compound	symmetry	functional	energy of mixing from CdHg5S6 and CdHg5Se6 in the Pm structure [meV/atom]
CdHg5Se5S	#6	DFT (PBE)	1.640